DFT results

- Mg4RhAu2Ag in R-3m, neutral Au vacancy, 32-atom cell: TPSS electronic DOS in a window of about ±0.4 eV centered on the Fermi energy 0.349 states/eV per atom
- Si7C3 in Cm, Bi substituting for Si (site 4 of 7), 1 in 21: PET-OMAD-S (machine-learned potential) substitution energy E_sub 2.19 eV